GGA-PBEsol gives the (001) surface of CaNiSi2 (Cmcm) (5.8 Å film) a work function φ of 4.1 eV. GGA-PBEsol gives a (110)-oriented IrNi5Zn4 surface (P4/mmm) (film thickness 5.6 Å) a work function φ of 4.8 eV.